Computed values

Task: estimate the r²SCAN result for TiW in Pmmn.
Answer: permittivity at 633 nm (ε1) -0.04 and permittivity at 633 nm (ε2) 20

Q: What does r²SCAN give for HfNiAl4 in Cmcm?
A: The permittivity at 633 nm (ε1) is 4.6 and the permittivity at 633 nm (ε2) is 31.

Q: What does r2SCAN+rVV10 give for AuSn4Sb2 in C2/m?
A: The permittivity at 633 nm (ε1) is -6.8 and the permittivity at 633 nm (ε2) is 25.

Task: estimate the r²SCAN result for ScZr₂Cu₄Si₄ in Immm.
Answer: permittivity at 633 nm (ε1) 9.0 and permittivity at 633 nm (ε2) 22

Q: What does r²SCAN give for Ca₃ZrPd₄ in P4/mmm?
A: The permittivity at 633 nm (ε1) is -9.3 and the permittivity at 633 nm (ε2) is 10.

Task: estimate the r²SCAN result for Pt₇Ag₅ in Pmm2.
Answer: permittivity at 633 nm (ε1) -14 and permittivity at 633 nm (ε2) 18

Q: What does r²SCAN give for Sc₅MgZn₆ in Immm?
A: The permittivity at 633 nm (ε1) is 2.9 and the permittivity at 633 nm (ε2) is 16.

Task: estimate the r²SCAN result for CaAu₂Si in Cmcm.
Answer: permittivity at 633 nm (ε1) 3.0 and permittivity at 633 nm (ε2) 13

Q: What does r²SCAN give for Hf₃NbN in Pm3̄m?
A: The permittivity at 633 nm (ε1) is -3.4 and the permittivity at 633 nm (ε2) is 20.

Q: What does r²SCAN give for Sc₄Co₂CuGa in R3̄m?
A: The permittivity at 633 nm (ε1) is 3.0 and the permittivity at 633 nm (ε2) is 17.

Task: estimate the r²SCAN result for CaLaRhCu in Amm2.
Answer: permittivity at 633 nm (ε1) -0.13 and permittivity at 633 nm (ε2) 17

Q: What does r²SCAN give for Sr₂Al₇ in P3̄m1?
A: The permittivity at 633 nm (ε1) is -10 and the permittivity at 633 nm (ε2) is 32.

Q: What does r2SCAN+rVV10 give for Sr₃Pd₂As₃ in Cmcm?
A: The permittivity at 633 nm (ε1) is 11 and the permittivity at 633 nm (ε2) is 10.

Task: estimate the r²SCAN result for RuRh₂PtGa₄ in R3̄m.
Answer: permittivity at 633 nm (ε1) 1.8 and permittivity at 633 nm (ε2) 23

Q: What does r²SCAN give for Y₃MgRhIr₂Sn₂ in Amm2?
A: The permittivity at 633 nm (ε1) is 0.89 and the permittivity at 633 nm (ε2) is 15.

Task: estimate the r²SCAN result for LaYAg in I4mm.
Answer: permittivity at 633 nm (ε1) -6.9 and permittivity at 633 nm (ε2) 19

Q: What does r²SCAN give for Sc₅Au₂Sb in I4/mcm?
A: The permittivity at 633 nm (ε1) is -1.4 and the permittivity at 633 nm (ε2) is 14.

Q: What does r²SCAN give for Ca3Pt9GeB2 in P-3m1?
A: The permittivity at 633 nm (ε1) is 0.88 and the permittivity at 633 nm (ε2) is 27.

Q: What does r²SCAN give for Sm₅Si₃C in P6₃/mcm?
A: The permittivity at 633 nm (ε1) is 7.4 and the permittivity at 633 nm (ε2) is 16.

Q: What does r²SCAN give for Cu₇Ge₃ in C2/m?
A: The permittivity at 633 nm (ε1) is -15 and the permittivity at 633 nm (ε2) is 16.

Q: What does r²SCAN give for Ca₂Pt₅P₂ in P4/mmm?
A: The permittivity at 633 nm (ε1) is -7.6 and the permittivity at 633 nm (ε2) is 30.

Q: What does r²SCAN give for Sr₂CuAu₂ in Immm?
A: The permittivity at 633 nm (ε1) is -10 and the permittivity at 633 nm (ε2) is 7.9.

Q: What does r²SCAN give for TaWMo₂ in Immm?
A: The permittivity at 633 nm (ε1) is -0.98 and the permittivity at 633 nm (ε2) is 27.

Q: What does r²SCAN give for NdNi₄B in P6/mmm?
A: The permittivity at 633 nm (ε1) is -7.3 and the permittivity at 633 nm (ε2) is 27.

Task: estimate the r²SCAN result for ScCo₂Al in Fm3̄m.
Answer: permittivity at 633 nm (ε1) 4.4 and permittivity at 633 nm (ε2) 20

Task: estimate the r²SCAN result for Ca2FeAuN in P4/mmm.
Answer: permittivity at 633 nm (ε1) 6.4 and permittivity at 633 nm (ε2) 12

Task: estimate the r²SCAN result for Nb₅Si in Cmmm.
Answer: permittivity at 633 nm (ε1) -6.7 and permittivity at 633 nm (ε2) 27

Task: estimate the r²SCAN result for Mo2IrPt in Pmmm.
Answer: permittivity at 633 nm (ε1) 0.54 and permittivity at 633 nm (ε2) 41

Q: What does r²SCAN give for HfNb₂Ge₂ in P4/mbm?
A: The permittivity at 633 nm (ε1) is 4.2 and the permittivity at 633 nm (ε2) is 22.

Task: estimate the r²SCAN result for ordered Ta₀.₅Nb₀.₅Mn in P4/mmm.
Answer: permittivity at 633 nm (ε1) 21 and permittivity at 633 nm (ε2) 40

Q: What does r2SCAN+rVV10 give for Y₈SiBi₃Te₄ in R3̄m?
A: The permittivity at 633 nm (ε1) is 9.7 and the permittivity at 633 nm (ε2) is 8.7.

Task: estimate the r²SCAN result for Pd₉Ag₂Sb in P4/mmm.
Answer: permittivity at 633 nm (ε1) -9.8 and permittivity at 633 nm (ε2) 18